First-principles data

transition-state theory on optB88-vdW//r²SCAN+rVV10 predicts that the reaction O-H* + Ru(EtCp)2 → O-Ru(EtCp)* + EtCpH (Ru(EtCp)2 = bis(ethylcyclopentadienyl)ruthenium) at a full inhibitor layer of methanesulfonic acid (bound by MeSO3H + OH* → CH3SO3* + H2O; 3.4 per nm²), less one molecule per cell, on a-SiO2 (4.1 OH/nm²) (supercell area 1.45 nm², p_gas = 10 Pa) (remark: not checked against measurements; one patch of a glass that a learned potential made; the slab has a lower form; with estimated vibrations) has a lg(k_des/s⁻¹) for gaseous product desorption, T = 250 °C of 11.2.